First-principles data

Task: estimate the PBEsol result for tetragonal ordered ZnS₀.₅Se₀.₅ in P4̄m2, no. 115 (under an applied pressure of 1.5 GPa) (remark: without LO-TO splitting).
Answer: maximum zone-center phonon frequency (no LO-TO splitting) 323 cm^-1

Task: estimate the vdW-DF result for rhombohedral ordered Cd₀.₂Hg₀.₄Zn₀.₄S in R3m, no. 160.
Answer: E_f -0.68 eV per atom